{"compound": "trigonal C3TaTiV", "space_group": "P3m1, #156", "system": "neutral vacant carbon site (Va_C) (next to 3 Ta and 3 Ti), 24-atom cell, chemical potentials of the pure elements", "method": "DFT-PBEsol", "E_f [eV]": 0.9}
{"compound": "orthorhombic AlGaS3(010) slab", "space_group": "Pnma, #62", "system": "7.1 Å thin film", "method": "HISS", "theoretical E_gap [eV]": 4.3}
{"compound": "trigonal Au2BaLaZn2", "space_group": "P-3m1, #164", "system": "substitutional gallium impurity at the zinc site (GaZn), 12.5% Ga doping", "method": "hybrid DFT (HSE06)", "D(E) averaged from about 0.4 eV below to about 0.4 eV above E_F [states/eV per atom]": 0.608}
{"compound": "LiHSe", "space_group": "Cc", "system": "neutral Li vacancy, 72-atom cell, from the pure elements", "method": "DFT-PBEsol", "E_f [eV]": 3.4}
{"compound": "orthorhombic Ag2SnTe3", "space_group": "Fdd2, #43", "method": "hybrid DFT (HSE06)", "remark": "doubtful: the gap is so narrow that the bands may be inverted", "hole conductivity effective mass (directional harmonic mean) [mₑ]": 0.106}
{"compound": "rhombohedral Cd7HgS7Se", "space_group": "R3m, #160", "system": "neutral interstitial copper (Cu_i), 48-atom cell, chemical potentials of the pure elements", "method": "r2SCAN+SOC", "remark": "doubtful: it includes the strain energy of another functional's geometry", "E_f [eV]": 1.6}
{"compound": "orthorhombic Mo3NbW2(010) slab", "space_group": "Cmmm, #65", "system": "9.5 Å thin film", "method": "HISS", "theoretical E_gap [eV]": 0.0}
{"compound": "tetragonal InNb2Rh2Sb", "space_group": "I-42d, #122", "system": "neutral vacant niobium site (VNb), periodic cell with 24 atoms", "method": "hybrid DFT (HSE06)", "theoretical widest gap in the density of states around E_F [eV]": 0.389, "theoretical electronic gap between occupied and empty levels [eV]": 0.000}